Simulation summary

r2SCAN predicts that Sc8Si3Te4Se [R-3m] has a lattice parameter a of 7.985 Å and a unit-cell edge length c of 20.04 Å. HSE06 gives a (11-20)-oriented scandium monotelluride surface [P63/mmc] (4.1 Å film) a DOS near EF (about ±0.4 eV) of 0.577 states/eV per atom. PBEsol predicts that a neutral vacant Pd site (Va_{Pd}) (next to 6 In and 3 La) in LaPdIn [P31m] (27-atom cell) has a DOS near EF (about ±0.4 eV) of 0.686 states/eV per atom. LDA predicts that Si2CGe [C2/m] has a DOS near EF (about ±0.2 eV) of 0.115 states/eV per atom.